Computed values

PET-MAD-S 1.6 (machine-learned potential) gives CuCdMg₂S₄ (space group R3m) an energy of formation of -1.01 eV per atom.

PET-OMat-S (machine-learned potential) gives YLa₃GePTe₂ (space group Pm) a volume of 30.5 Å³ per atom.

DFT-LDA gives VNiP₂ (space group P6₃/mmc) a density of states within about 0.2 eV of the Fermi level of 0.514 states/eV per atom.

DFT (PBEsol) gives Sr2HgO3 (space group R-3m) a hole mass (harmonic mean over directions) of 1.178 m_e, a shear modulus (Hill average) of 17.54 GPa, a Young's modulus (Hill average) of 48.76 GPa, an elastic constant C11 of 102.1 GPa and an elastic constant C12 of 44.44 GPa.

DFT (PBEsol) gives Ga₃NAs₂ (space group I4̄m2) (+1.5% biaxial strain in the (001) plane) a calculated band gap of 0.00 eV.

r2SCAN meta-GGA gives Bi₃Sc₄Te (space group Cmmm) a density of states within about 0.4 eV of the Fermi level of 0.399 states/eV per atom.

MACE-MPA-0 (machine-learned potential) predicts that Cd₂CaGeSi (space group I4mm) has a bulk modulus of 50 GPa.

mBJ gives AuK₃CsCl₃ (space group Pm3̄m) (+1.5% biaxial strain in the (111) plane) a calculated band gap of 4.48 eV.

HSE06 hybrid DFT gives PbNb₂ (space group I4/mmm) a density of states within about 0.2 eV of the Fermi level of 0.303 states/eV per atom, a mean Fermi velocity of 5.341 10⁵ m/s, a shear modulus (Hill average) of 82.51 GPa, a Young's modulus (Hill average) of 210.7 GPa, an elastic constant C11 of 249.2 GPa and an elastic constant C12 of 119.7 GPa.

DFT (PBEsol) gives InScN₂ (space group Pmma) a volume of 13.9 Å³ per atom.

SevenNet-0 (machine-learned potential) gives Sc3AlSi2 (space group Immm) an energy of formation of -0.75 eV per atom.

DFT (PBEsol) predicts that GaAl₃Se₆ (space group Cm) has a bulk modulus of 26 GPa.

DFT (PBEsol) gives AuIrCa (space group Imma) a volume of 18.8 Å³ per atom.

HSE06+BSE predicts that Y₂CN₂O₂ (space group P6₃/mmc) has a binding energy of the lowest direct exciton of 0.728 eV and a refractive index at 589 nm with excitons of 2.051.

DFT (PBEsol) predicts that HgCdMg₂Te₄ (space group Pm) has a volume of 33.4 Å³ per atom.

PBEsol+D3(BJ) gives Tl₃H₂F (space group Immm) (at 1.5 GPa) a density of states within about 0.2 eV of the Fermi level of 0.325 states/eV per atom.

SCAN gives SnCu₂Ag (space group P4mm) a calculated band gap of 0.00 eV.

PET-OMAD-S (machine-learned potential) gives Sb₄S₅Te (space group C2/m) a volume of 33.0 Å³ per atom.

r2SCAN meta-GGA predicts that Al₂GaIn₂As₅ (space group I4̄m2) (remark: without LO-TO splitting) has a top optical phonon of 374 cm⁻¹.

DFT (PBEsol) gives Fe₂RhRuSr₂Si₄ (space group C222) an elastic Debye temperature of 430.5 K.

DFT (PBEsol) predicts that Ni₂ZrSc (space group Fm3̄m) has a density of states within about 0.2 eV of the Fermi level of 0.877 states/eV per atom, a mean Fermi velocity of 3.801 10⁵ m/s, a shear modulus (Hill average) of 44.23 GPa, a Young's modulus (Hill average) of 119.6 GPa, an elastic constant C11 of 189.8 GPa and an elastic constant C12 of 107.8 GPa.

r2SCAN meta-GGA gives HfSnK₂Te₂Se₂ (space group P2/m) (remark: doubtful: the gap is so narrow that the bands may be inverted) a mean electron mass of 0.64 electron masses.

HSE06 hybrid DFT predicts that Mo₂WO₈ (space group P3̄m1) (-3% biaxial strain in the (0001) plane) has a calculated band gap of 0.00 eV.

r²SCAN+rVV10 predicts that Cd₃MgSSe₃ (space group R3m) has a mean electron mass of 0.14 electron masses.

DFT (PBEsol) gives Mg5Se2Te3 (space group I-4m2) a calculated smallest direct gap of 2.116 eV.

PET-OMat-S (machine-learned potential) gives NiMn₂Cr (space group Fm3̄m) (+1.2% biaxial strain in the (001) plane) a volume of 12.4 Å³ per atom.

DFT (PBEsol) gives CoPb2I6 (space group C2/m) a net moment of 0.33 μB per atom.

HSE06 hybrid DFT predicts that Ag₂CaSe₂ (space group P3̄m1) has a calculated band gap of 1.52 eV.

MACE-MPA-0 (machine-learned potential) predicts that AlMn₄Nb (space group F4̄3m) has a longitudinal speed of sound in a polycrystal of 6.398 km/s, a transverse speed of sound in a polycrystal of 3.240 km/s and an elastic Debye temperature of 463.4 K.

Experimentally, CaO (Fm-3m) has a bulk modulus of 111 GPa (lime, 298 K, isothermal). DFT (PBEsol) gives rock-salt CaO (space group Fm-3m) a bulk modulus of 116 GPa.

optPBE-vdW predicts that Cu₂AlTi (space group P4/nmm) (on the lattice of TiNiCu2) has a density of states within about 0.2 eV of the Fermi level of 0.580 states/eV per atom.

r2SCAN meta-GGA gives PbSn₂Ir₃ (space group R32) a density of states within about 0.4 eV of the Fermi level of 0.434 states/eV per atom, a highest zone-centre vibration of the computed cell of 191.4 cm⁻¹ and an energy of mixing from IrSn and IrPb in the P63/mmc structure of 2.080 meV/atom.